Computed values

[r2SCAN] barium chromium sulfide (Ba₃Cr₂S₆) (space group R3̄c): one-dimensional rms displacement of Ba atoms at 298 K = 0.100 angstrom, one-dimensional rms displacement of Cr atoms at 298 K = 0.082 angstrom, one-dimensional rms displacement of S atoms at 298 K = 0.093 angstrom
[r2SCAN] yttrium nickel silicide (YNi₄Si) (space group Cmmm): one-dimensional rms displacement of Y atoms at 298 K = 0.076 angstrom, one-dimensional rms displacement of Ni atoms at 298 K = 0.073 angstrom, one-dimensional rms displacement of Si atoms at 298 K = 0.070 angstrom
[r2SCAN] intermetallic Zr₃Fe (space group C2/m): one-dimensional rms displacement of Zr atoms at 298 K = 0.086 angstrom, one-dimensional rms displacement of Fe atoms at 298 K = 0.094 angstrom
[r2SCAN] calcium indium ruthenium oxide (Ca₂InRuO₆) (space group P2₁/c): one-dimensional rms displacement of Ca atoms at 298 K = 0.084 angstrom, one-dimensional rms displacement of In atoms at 298 K = 0.063 angstrom, one-dimensional rms displacement of Ru atoms at 298 K = 0.054 angstrom, one-dimensional rms displacement of O atoms at 298 K = 0.084 angstrom
[r2SCAN] NiFeSe4 (space group P21/c): one-dimensional rms displacement of Ni atoms at 298 K = 0.077 angstrom, one-dimensional rms displacement of Fe atoms at 298 K = 0.062 angstrom, one-dimensional rms displacement of Se atoms at 298 K = 0.066 angstrom
[r²SCAN+rVV10] ordered GeSe₀.₂₅S₀.₇₅ (space group P1̄): one-dimensional rms displacement of Ge atoms at 298 K = 0.118 angstrom, one-dimensional rms displacement of Se atoms at 298 K = 0.110 angstrom, one-dimensional rms displacement of S atoms at 298 K = 0.114 angstrom
[r2SCAN] KZnB₃O₆ (space group P1̄): one-dimensional rms displacement of K atoms at 298 K = 0.127 angstrom, one-dimensional rms displacement of Zn atoms at 298 K = 0.098 angstrom, one-dimensional rms displacement of B atoms at 298 K = 0.097 angstrom, one-dimensional rms displacement of O atoms at 298 K = 0.114 angstrom
[r2SCAN] GaN (space group P42/mnm): one-dimensional rms displacement of Ga atoms at 298 K = 0.060 angstrom, one-dimensional rms displacement of N atoms at 298 K = 0.065 angstrom
[r²SCAN+rVV10] Ga₄GeSb₂Se (space group I4̄2m): one-dimensional rms displacement of Ga atoms at 298 K = 0.108 angstrom, one-dimensional rms displacement of Ge atoms at 298 K = 0.101 angstrom, one-dimensional rms displacement of Sb atoms at 298 K = 0.098 angstrom, one-dimensional rms displacement of Se atoms at 298 K = 0.095 angstrom
[r2SCAN] manganese silicide (Mn₅Si₂) (space group P4₁2₁2): one-dimensional rms displacement of Mn atoms at 298 K = 0.073 angstrom, one-dimensional rms displacement of Si atoms at 298 K = 0.079 angstrom
[r2SCAN] tetragonal LaOCl (space group P4/nmm): one-dimensional rms displacement of La atoms at 298 K = 0.075 angstrom, one-dimensional rms displacement of O atoms at 298 K = 0.085 angstrom, one-dimensional rms displacement of Cl atoms at 298 K = 0.109 angstrom
[r²SCAN+U] strontium iron platinum oxide (Sr₄FePtO₈) (space group Cmmm): one-dimensional rms displacement of Sr atoms at 298 K = 0.082 angstrom, one-dimensional rms displacement of Fe atoms at 298 K = 0.062 angstrom, one-dimensional rms displacement of Pt atoms at 298 K = 0.052 angstrom, one-dimensional rms displacement of O atoms at 298 K = 0.099 angstrom
[r2SCAN] reedmergnerite (NaSi₃BO₈): one-dimensional rms displacement of Na atoms at 298 K = 0.140 angstrom, one-dimensional rms displacement of Si atoms at 298 K = 0.068 angstrom, one-dimensional rms displacement of B atoms at 298 K = 0.075 angstrom, one-dimensional rms displacement of O atoms at 298 K = 0.094 angstrom
[r2SCAN] BaSrMgSi2O7 (space group P21): one-dimensional rms displacement of Ba atoms at 298 K = 0.086 angstrom, one-dimensional rms displacement of Sr atoms at 298 K = 0.087 angstrom, one-dimensional rms displacement of Mg atoms at 298 K = 0.079 angstrom, one-dimensional rms displacement of Si atoms at 298 K = 0.071 angstrom, one-dimensional rms displacement of O atoms at 298 K = 0.094 angstrom
[r2SCAN] ScIn(PO₄)₂ (space group I4̄m2): one-dimensional rms displacement of Sc atoms at 298 K = 0.064 angstrom, one-dimensional rms displacement of In atoms at 298 K = 0.062 angstrom, one-dimensional rms displacement of P atoms at 298 K = 0.059 angstrom, one-dimensional rms displacement of O atoms at 298 K = 0.081 angstrom
[r2SCAN] NaTbP₂S₆ (space group P1̄): one-dimensional rms displacement of Na atoms at 298 K = 0.207 angstrom, one-dimensional rms displacement of Tb atoms at 298 K = 0.106 angstrom, one-dimensional rms displacement of P atoms at 298 K = 0.101 angstrom, one-dimensional rms displacement of S atoms at 298 K = 0.120 angstrom
[r²SCAN+U] magnesium scandium molybdenum oxide (MgScMoO₄) (space group Imma): one-dimensional rms displacement of Mg atoms at 298 K = 0.072 angstrom, one-dimensional rms displacement of Sc atoms at 298 K = 0.066 angstrom, one-dimensional rms displacement of Mo atoms at 298 K = 0.060 angstrom, one-dimensional rms displacement of O atoms at 298 K = 0.072 angstrom
[r2SCAN] SrSiO₃ (space group Pm3̄m): one-dimensional rms displacement of Sr atoms at 298 K = 0.056 angstrom, one-dimensional rms displacement of Si atoms at 298 K = 0.053 angstrom, one-dimensional rms displacement of O atoms at 298 K = 0.063 angstrom
[r2SCAN] copper chromium hafnium sulfide (Cu₂Cr₃HfS₈) (space group Pmna): one-dimensional rms displacement of Cu atoms at 298 K = 0.094 angstrom, one-dimensional rms displacement of Cr atoms at 298 K = 0.078 angstrom, one-dimensional rms displacement of Hf atoms at 298 K = 0.090 angstrom, one-dimensional rms displacement of S atoms at 298 K = 0.081 angstrom
[r²SCAN+rVV10] Ca2CdSb2 (space group Pnma): one-dimensional rms displacement of Ca atoms at 298 K = 0.131 angstrom, one-dimensional rms displacement of Cd atoms at 298 K = 0.118 angstrom, one-dimensional rms displacement of Sb atoms at 298 K = 0.108 angstrom
[r2SCAN] tantalum nickel phosphide (Ta₄NiP) (space group P4/mcc): one-dimensional rms displacement of Ta atoms at 298 K = 0.057 angstrom, one-dimensional rms displacement of Ni atoms at 298 K = 0.056 angstrom, one-dimensional rms displacement of P atoms at 298 K = 0.061 angstrom
[r2SCAN] lanthanum rhodium germanide (LaRhGe₂) (space group Cmcm): one-dimensional rms displacement of La atoms at 298 K = 0.083 angstrom, one-dimensional rms displacement of Rh atoms at 298 K = 0.083 angstrom, one-dimensional rms displacement of Ge atoms at 298 K = 0.092 angstrom
[r²SCAN+rVV10] Y3In3TiS8 (space group R-3m): one-dimensional rms displacement of Y atoms at 298 K = 0.097 angstrom, one-dimensional rms displacement of In atoms at 298 K = 0.177 angstrom, one-dimensional rms displacement of Ti atoms at 298 K = 0.098 angstrom, one-dimensional rms displacement of S atoms at 298 K = 0.099 angstrom
[r2SCAN] Bi₂(SeO₃)₂(SeO₄) (space group C2/c): one-dimensional rms displacement of Bi atoms at 298 K = 0.115 angstrom, one-dimensional rms displacement of Se atoms at 298 K = 0.111 angstrom, one-dimensional rms displacement of O atoms at 298 K = 0.154 angstrom
[r2SCAN] BaV₂SiO₈ (space group P3̄): one-dimensional rms displacement of Ba atoms at 298 K = 0.105 angstrom, one-dimensional rms displacement of V atoms at 298 K = 0.071 angstrom, one-dimensional rms displacement of Si atoms at 298 K = 0.072 angstrom, one-dimensional rms displacement of O atoms at 298 K = 0.101 angstrom
[r²SCAN+rVV10] barium gallium antimonide (BaGaSb) (space group P3m1): one-dimensional rms displacement of Ba atoms at 298 K = 0.110 angstrom, one-dimensional rms displacement of Ga atoms at 298 K = 0.110 angstrom, one-dimensional rms displacement of Sb atoms at 298 K = 0.106 angstrom
[r2SCAN] InGaTeO₆ (space group P3̄1c): one-dimensional rms displacement of In atoms at 298 K = 0.062 angstrom, one-dimensional rms displacement of Ga atoms at 298 K = 0.064 angstrom, one-dimensional rms displacement of Te atoms at 298 K = 0.053 angstrom, one-dimensional rms displacement of O atoms at 298 K = 0.072 angstrom
[r²SCAN+rVV10] potassium gadolinium copper selenide (KGd₂CuSe₄) (space group Cmcm): one-dimensional rms displacement of K atoms at 298 K = 0.137 angstrom, one-dimensional rms displacement of Gd atoms at 298 K = 0.091 angstrom, one-dimensional rms displacement of Cu atoms at 298 K = 0.119 angstrom, one-dimensional rms displacement of Se atoms at 298 K = 0.099 angstrom
[r2SCAN] La2Be2GeO7 (space group P-421m): one-dimensional rms displacement of La atoms at 298 K = 0.066 angstrom, one-dimensional rms displacement of Be atoms at 298 K = 0.075 angstrom, one-dimensional rms displacement of Ge atoms at 298 K = 0.058 angstrom, one-dimensional rms displacement of O atoms at 298 K = 0.078 angstrom
[r2SCAN] C15 ScNi₂: one-dimensional rms displacement of Sc atoms at 298 K = 0.087 angstrom, one-dimensional rms displacement of Ni atoms at 298 K = 0.076 angstrom
[r2SCAN] titanium silicide (Ti₅Si₃) (space group I4/mcm): one-dimensional rms displacement of Ti atoms at 298 K = 0.067 angstrom, one-dimensional rms displacement of Si atoms at 298 K = 0.067 angstrom
[r2SCAN] double perovskite Sr₂CaTeO₆: one-dimensional rms displacement of Sr atoms at 298 K = 0.087 angstrom, one-dimensional rms displacement of Ca atoms at 298 K = 0.070 angstrom, one-dimensional rms displacement of Te atoms at 298 K = 0.055 angstrom, one-dimensional rms displacement of O atoms at 298 K = 0.093 angstrom